Simulation summary

r2SCAN predicts that ScZn₂In (Amm2) has a cell volume per atom of 18.4 Å3/atom.
r2SCAN predicts that ScMgZnGa (F-43m) has a L* (CIELAB colour) of 77, a CIELAB a* of -3, a CIE b* of -6 and a colour coordinate C* (CIELAB) of 6.